DFT results

DFT-HSE06 predicts that Vac_Zn in ZnSe (zinc selenide) (total spin moment of 1 μB in the +1 charge state and 0 μB in the 0 charge state) (remark: the same atoms are lower as another defect) has a mass-weighted lattice relaxation ΔQ between the +1 and 0 charge states of 3.62 amu^½ Å and a peak atomic displacement for the +1/0 charge-state pair of 0.22 Å. DFT-HSE06 gives H interstitial near the amorphous HfO2/amorphous Al2O3 interface (5.8 Å inside a-HfO2 from interface 1, coordinated by 1 O (q = +1) or 3 Hf (q = -1)) (remark: one site in one model; its depth differs with its charge; this method missed its lab check; includes rebonding) a 1D configuration coordinate offset ΔQ, charge states +1/-1 of 9.8 amu^½ Å. HISS gives O_i-Vac_Si in 4H-SiC (hexagonal Si site, spin moment 1 μB in charge state +1 and 0 μB in charge state 0) (remark: the same atoms are lower as another defect; the spin is unsure; may be a broken-symmetry spin state) a mass-weighted lattice relaxation ΔQ between the +1 and 0 charge states of 2.88 amu^½ Å and a peak atomic displacement for the +1/0 charge-state pair of 0.46 Å. DFT-r2SCAN predicts that Mn on B's site in cubic BAs (space group F-43m) (net spin 4 μB at charge 0 and 5 μB at charge -1) has a mass-weighted lattice relaxation ΔQ between the 0 and -1 charge states of 1.20 amu^½ Å and a peak atomic displacement for the 0/-1 charge-state pair of 0.05 Å. DFT-HSE06 predicts that W on Hf's site in HfO2 (space group Pca21) (net spin 1 μB at charge -5 and 0 μB at charge -6) (remark: one charge is never the lowest (negative U); the same atoms are lower as another defect; an unsure charge correction) has a mass-weighted lattice relaxation ΔQ between the -5 and -6 charge states of 7.54 amu^½ Å and a peak atomic displacement for the -5/-6 charge-state pair of 0.48 Å. DD-r²SCAN predicts that As on Al's site in α-Al2O3 (space group R-3c) (net spin 1 μB at charge -3 and 0 μB at charge -4, in a metastable form at charge -3) (remark: one charge is never the lowest (negative U); an unsure charge correction) has a mass-weighted lattice relaxation ΔQ between the -3 and -4 charge states of 5.69 amu^½ Å and a peak atomic displacement for the -3/-4 charge-state pair of 0.58 Å. DFT-HSE06 gives Pd_Ga in GaAs (gallium arsenide) (total spin moment of 2 μB in the +1 charge state and 3 μB in the 0 charge state) (remark: the spin is unsure) a mass-weighted lattice relaxation ΔQ between the +1 and 0 charge states of 1.78 amu^½ Å and a peak atomic displacement for the +1/0 charge-state pair of 0.07 Å. DFT-r2SCAN gives Re_W in 2H-WSe2 (space group P6_3/mmc, #194) (total spin moment of 1 μB in the 0 charge state and 0 μB in the -1 charge state) (remark: one charge would lose its carrier to a band) a mass-weighted lattice relaxation ΔQ between the 0 and -1 charge states of 2.50 amu^½ Å and a peak atomic displacement for the 0/-1 charge-state pair of 0.12 Å. DFT-HSE06 gives Pt_Si-B_Si in Si (total spin moment of 1 μB in the 0 charge state and 0 μB in the -1 charge state) a mass-weighted lattice relaxation ΔQ between the 0 and -1 charge states of 1.19 amu^½ Å and a peak atomic displacement for the 0/-1 charge-state pair of 0.07 Å. DFT-HSE06 predicts that H_i-Zr_Si in quartz (SiO2) (space group P3_221, #154) (total spin moment of 0 μB in the +1 charge state and 1 μB in the 0 charge state) (remark: one charge is never the lowest (negative U)) has a mass-weighted lattice relaxation ΔQ between the +1 and 0 charge states of 3.95 amu^½ Å and a peak atomic displacement for the +1/0 charge-state pair of 0.35 Å. HISS gives Si on Ga's site next to a vacancy of In in InGaZnO4 (space group P2/m) (with its cations ordered, on the In site with 6 O neighbours at a mean 2.19 Å, net spin 2 μB at charge +2 and 1 μB at charge +1) (remark: the same atoms are lower as another defect) a mass-weighted lattice relaxation ΔQ between the +2 and +1 charge states of 3.15 amu^½ Å and a peak atomic displacement for the +2/+1 charge-state pair of 0.21 Å. DFT-HSE06 predicts that Li on Ga's site next to interstitial F in wurtzite GaN (space group P63mc) (net spin 1 μB at charge 0 and 0 μB at charge -1) (remark: the same atoms are lower as another defect) has a mass-weighted lattice relaxation ΔQ between the 0 and -1 charge states of 2.04 amu^½ Å and a peak atomic displacement for the 0/-1 charge-state pair of 0.22 Å. DFT-r2SCAN gives P on Si's site next to a vacancy of Si in zinc-blende SiGe (space group F-43m) (an ordered alloy, net spin 0 μB at charge +1 and 1 μB at charge 0) (remark: the same atoms are lower as another defect; the spin is unsure) a mass-weighted lattice relaxation ΔQ between the +1 and 0 charge states of 2.09 amu^½ Å and a peak atomic displacement for the +1/0 charge-state pair of 0.12 Å. DFT-r2SCAN predicts that C_O in A-La2O3 (total magnetic moment 0 μB for q = +4 and 1 μB for q = +3, metastable configuration at q = +4) (remark: one charge is never the lowest (negative U)) has a mass-weighted lattice relaxation ΔQ between the +4 and +3 charge states of 3.32 amu^½ Å and a peak atomic displacement for the +4/+3 charge-state pair of 0.15 Å. DFT-r2SCAN gives Ge on Al's site next to a vacancy of N in wurtzite AlN (space group P63mc) (net spin 0 μB at charge -2 and 1 μB at charge -3) a mass-weighted lattice relaxation ΔQ between the -2 and -3 charge states of 2.41 amu^½ Å and a peak atomic displacement for the -2/-3 charge-state pair of 0.38 Å. DD-r²SCAN gives Sr_Ga in beta-Ga2O3 (space group C2/m, #12) (Ga site surrounded by 6 O atoms averaging 2.00 Å away, m_tot(q = +1) = 2 μB, m_tot(q = 0) = 1 μB, q = 0 not in its ground-state configuration) (remark: the same atoms are lower as another defect) a mass-weighted lattice relaxation ΔQ between the +1 and 0 charge states of 2.87 amu^½ Å and a peak atomic displacement for the +1/0 charge-state pair of 0.22 Å. DD-r²SCAN predicts that Sn on Zr's site in monoclinic ZrO2 (space group P21/c) (net spin 1 μB at charge +1 and 0 μB at charge 0) has a mass-weighted lattice relaxation ΔQ between the +1 and 0 charge states of 2.74 amu^½ Å and a peak atomic displacement for the +1/0 charge-state pair of 0.17 Å. HSE06+D3(BJ) predicts that H at an interstitial site near the interface between the WS2 monolayer and its amorphous HfO2 overlayer (site 0.4 Å deep in the WS2 monolayer from interface 2, bound to 1 O (charge +1) or to 1 Hf (charge -1)) (remark: one site in one model; one charge is only metastable; this method missed its lab check; includes rebonding) has a 1D configuration coordinate offset ΔQ, charge states +1/-1 of 10.7 amu^½ Å. DD-r²SCAN gives a vanadium atom occupying a hafnium lattice site in hafnon (HfSiO4) (total spin moment of 1 μB in the 0 charge state and 2 μB in the -1 charge state) a mass-weighted lattice relaxation ΔQ between the 0 and -1 charge states of 2.50 amu^½ Å and a peak atomic displacement for the 0/-1 charge-state pair of 0.34 Å. DFT-r2SCAN gives Vac_Ge-B_Ge in Ge (total spin moment of 1 μB in the -2 charge state and 0 μB in the -3 charge state) (remark: the pair isn't bound at some charges; less sure for a partly filled level; depends on the cell's size; one charge would lose its carrier to a band) a mass-weighted lattice relaxation ΔQ between the -2 and -3 charge states of 1.41 amu^½ Å and a peak atomic displacement for the -2/-3 charge-state pair of 0.06 Å. DFT-HSE06 gives Mg_Ti in tetragonal SrTiO3 (space group I4/mcm, #140) (total spin moment of 1 μB in the -1 charge state and 0 μB in the -2 charge state) (remark: one charge is never the lowest (negative U); depends on the cell's size; may include a distortion of the host itself) a mass-weighted lattice relaxation ΔQ between the -1 and -2 charge states of 2.71 amu^½ Å and a peak atomic displacement for the -1/-2 charge-state pair of 0.21 Å. DFT-HSE06 predicts that O interstitial near the amorphous HfO2/amorphous In2O3 interface (1.1 Å into the amorphous In2O3 from interface 2, bonded to 2 In + 1 O at charge +2, bonded to 1 Hf + 3 In at charge -2) (remark: one site in one model; the glass itself may hold the carrier; includes a wider rearrangement of the stack; the defect moves or rebonds away from this site; not converged with the cell's size; its depth differs with its charge; this method missed its lab check; includes rebonding) has a 1D configuration coordinate offset ΔQ, charge states +2/0 of 40.9 amu^½ Å. DFT-r2SCAN predicts that Fe on Y's site in cubic Y2O3 (space group Ia-3) (on the Y site with 6 O neighbours at a mean 2.28 Å, net spin 4 μB at charge +1 and 5 μB at charge 0) has a mass-weighted lattice relaxation ΔQ between the +1 and 0 charge states of 2.46 amu^½ Å and a peak atomic displacement for the +1/0 charge-state pair of 0.21 Å. DFT-HSE06 gives near-interface O vacancy in SiO2/Si(111) (a-SiO2 side, 4.5 Å from interface 1, site with 2 Si nearest neighbors) (remark: one site in one model; one charge is only metastable; this method missed its lab check; includes rebonding) a 1D configuration coordinate offset ΔQ, charge states +2/0 of 11.9 amu^½ Å.